Computed values

## Li3InAl2Te6 in I-4
DFT (r2SCAN) results
wavenumber of the lowest-lying optical phonon at the Brillouin zone centre (negative if imaginary): 34.32 cm^-1
mean high-frequency relative permittivity: 5.865
polarization-averaged long-wavelength refractive index: 2.422
refractive index difference ne − no: 0.073

## NaInI4 in I-4
HISS+SOC results
theoretical electronic band gap: 3.8 eV